ZrNbW2N4 (Pmm2)
functional: PET-OMat-S (machine-learned potential)
G_VRH: 168.7 GPa
Young's modulus (Voigt–Reuss–Hill average): 432.5 GPa
isotropic Poisson ratio (VRH): 0.282
polycrystalline longitudinal elastic wave velocity vl: 6.890 km/s
vt (polycrystal): 3.797 km/s
Debye temperature from elastic wave velocities: 570.3 K

Y2VSbO8 (I-4m2)
functional: r²SCAN+D3(BJ)-ATM
remark: doubtful: it includes the strain energy of another functional's geometry
heat of formation: -2.9 eV atom⁻¹

MgHgSn2As3P (P1), biaxial ε∥ = +1.5%, (001) plane
functional: LDA
E_strain: 2.599 meV/atom
mean in-plane stress σ∥ (positive = tensile): 1.048 GPa

Pb6CdSTe6 (R3m)
functional: r2SCAN
atomic volume: 33 Å³ per atom

stannite Ag2CdSnS4
functional: r2SCAN
D_calc: 4.857 g/cm3
⟨dNN⟩: 2.471 angstrom
a-axis length: 5.738 angstrom
cell length c: 11.95 angstrom
average of the 4 shortest interatomic distances from the Cd site: 2.561 angstrom
experiment: Ag2CdSnS4 (orthorhombic): density = 4.9521 g/cm³ (X-ray density)

HfZrTiSe6 (P3m1)
functional: LDA
D(E) averaged from about 0.2 eV below to about 0.2 eV above EF: 0.175 states/eV per atom

CoSb2-type iridium dinitride, biaxial ε∥ = +1.2%, (010) plane
functional: optB88-vdW
calculated bandgap energy: 0.4 eV

ZrPd3Au2 (Cmmm)
functional: EAM (force field)
atomic volume: 17 Å³ per atom